With RPBE-D3//r²SCAN+rVV10, we obtain for HNMe2 adsorbed on a free monolayer of h-BN (coverage 0.74 per nm², intact) (remark: not checked against measurements) an adsorption energy (negative if bound) of -0.28 eV.

Calculations on AlMe2Cl adsorbed on α-cristobalite SiO2(101) with 4.9 NH2 per nm² (coverage 0.61 per nm², intact) with ωB97M-V//r²SCAN+rVV10 (remark: not checked against measurements; counts from the monomer, though the vapour can be largely dimers; the surface is metastable, as it has a lower form) yield an adsorption energy (negative if bound) of -1.76 eV.

Calculations on AsH3 adsorbed on hydroxylated wurtzite ZnO(10-10), with 3.0 terminal OH, 3.0 bridging OH and 3.0 H2O per nm² (coverage 0.75 per nm², intact) with ωB97M-V//r²SCAN+rVV10 (remark: not checked against measurements) yield an adsorption energy (negative if bound) of -0.34 eV.

With r²SCAN+rVV10, we obtain for aniline adsorbed on bare α-Al2O3(0001) (coverage 0.73 per nm², intact) an adsorption energy (negative if bound) of -2.25 eV.

With r²SCAN+rVV10, we obtain for atomic F adsorbed on Mo(110), with half a layer of O in threefold hollows (2×1) (coverage 0.89 per nm²) (remark: not checked against measurements) an adsorption energy (negative if bound) of -4.90 eV and an adsorption energy (against half a free F2 molecule) of -4.04 eV.

With ωB97M-V//r²SCAN+rVV10, we obtain for atomic H adsorbed on Si0.5Ge0.5(100)-(2×1), with one Cl on each dimer atom (coverage 0.82 per nm²) (remark: not checked against measurements; one random arrangement of the alloy; a bond of the surface opens) an adsorption energy (negative if bound) of -1.56 eV and an adsorption energy (against half a free H2 molecule) of 0.80 eV.

Calculations on adsorbed methanol (MeOH) on the bare (10-10) facet of AlN (coverage 1.08 per nm², intact) with r²SCAN+rVV10 (remark: not checked against measurements; at best metastable, as a reacted form is lower in r2SCAN+rVV10) yield an adsorption energy (negative if bound) of -1.63 eV.

Calculations on Si(nPr)(OMe)3 adsorbed on bare Cu2O(111) (coverage 0.81 per nm², intact) with HSE06-D3//r²SCAN+rVV10 (remark: not checked against measurements) yield an adsorption energy (negative if bound) of -2.36 eV.

Calculations on CoCp2 adsorbed on fluorinated monoclinic HfO2(001), with 7.6 bridging F per nm² (coverage 0.95 per nm², intact) with ωB97M-V//r²SCAN+rVV10 (remark: not checked against measurements; one of several forms of this termination; the surface is metastable, as it has a lower form) yield an adsorption energy (negative if bound) of -0.97 eV.

Calculations on SiCl4 on bare beta-Si3N4(0001) (coverage 0.67 per nm², intact) with ωB97M-V//r²SCAN+rVV10 (remark: not checked against measurements; the surface is metastable, as it has a lower form; at best metastable, as a reacted form is lower in r2SCAN+rVV10) yield an adsorption energy (negative if bound) of -2.96 eV.

With ωB97M-V//r²SCAN+rVV10, we obtain for SiMe3(OEt) adsorbed on bare monoclinic WO3(001) (coverage 0.92 per nm², intact) (remark: not checked against measurements; at best metastable, as a reacted form is lower in r2SCAN+rVV10) an adsorption energy (negative if bound) of -0.84 eV.

Calculations on WF6(ads) on TiN(111) with NH termination, one NH on every next nitrogen lattice site (coverage 1.08 per nm², intact) with r²SCAN+rVV10 (remark: not checked against measurements; an idealized termination) yield an adsorption energy (negative if bound) of -1.23 eV.